formula & system & theory & remark & ΔE$_{pot}$ at 372 fs [eV] & ΔE$_{pot}$ at 498 fs [eV] \\
\hline
(100)-oriented silicon with 13.5 × 10¹⁴ fluorine atoms/cm² added to its bare p(2×2) asymmetric-dimer surface & one impact of a neutral 15 eV Ar atom, incident along the normal, aimed at a point 0.1 Å from the highest atom, which is F, on a line that passes 0.10 Å from F 1.0 Å above the top and 1.01 Å from Si 0.2 Å below the top, slab at 0 K, depths below the host's highest atom, negative above it & r2SCAN molecular dynamics & the total energy wasn't well conserved; one trajectory, not a mean & 6.53 & 5.98 \\